[r2SCAN] Th2Pd3Ge4 [Cmcm]: E_f = -0.79 eV per atom
[r2SCAN] Zr3Si [Pnma]: E_f = -0.55 eV per atom [experiment: Zr3Si (P42/n): formation enthalpy = -52 kcal/mol, or -0.564 eV/atom (single crystal, 298.15 K)]
[HSE06+D3] PbHg2SeS2 [R3m]: E_f = -0.34 eV per atom
[HSE06] BaS2O3 [Pnma]: E_f = -1.85 eV per atom
[r2SCAN] WMo2Te2O15 [P1]: E_f = -1.61 eV per atom
[BEEF-vdW] RbNa2Sc(BO3)2 [P-3m1]: E_f = -2.44 eV per atom
[r2SCAN] Tl2Ti4O9 [C2/m]: E_f = -2.83 eV per atom
[r2SCAN] Sb5Te4 [P-3m1]: E_f = -0.05 eV per atom
[r2SCAN] NaAgSb [F-43m]: E_f = -0.20 eV per atom
[r2SCAN+rVV10] YGaGe [I41md]: E_f = -0.73 eV per atom
[HSE06+D3] K2O (potassium monoxide) [Pnma]: E_f = -1.17 eV per atom [experiment: K2O (anti-fluorite, Fm-3m): formation enthalpy = -86.4 kcal/mol (298 K)]
[r2SCAN+rVV10] wurtzite gallium antimonide [P63mc]: E_f = -0.20 eV per atom [experiment: GaSb (F-43m): formation enthalpy = -43.9 kJ/mol (298 K)]